Simulation summary

Compound & System & Theory & Remark & Result \\
\hline
(101)-oriented α-cristobalite SiO₂ with a single-silanol surface concentration of 4.9 × 10¹⁴ cm⁻² & Si atom (in C6H18ClGaSbSi2; bonded to 3 C and Sb; one of 2 alike) of the adsorbed product of the step O-GaCl2* + Sb(SiMe3)3 → O-GaCl(Sb(SiMe3)2)* + SiMe3Cl (earlier: GaCl3 monomer binds at O-H and loses Cl as HCl), coverage 0.61 per nm² & r²SCAN ΔSCF on r²SCAN+rVV10 geometries & its lab check passed, but had no case like this; the product may have lower forms & initial-state part of the Si 2p3/2 shift (relative to the substrate's own line) -2.05 eV \\
adsorbate-free Rh (111) facet & Si atom (in a molecule with no bond to the surface; bonded to 3 H and N) of intact adsorbed SiH3(NiPr2), coverage 1.01 per nm² & r²SCAN ΔSCF on r²SCAN+rVV10 geometries & not checked against measurements; at best metastable, as a reacted form is lower & initial-state part of the Si 2p3/2 shift (relative to Si bonded to 3 H and N in gaseous SiH3(NiPr2), after adding the adsorbate-free surface's work function) 0.81 eV \\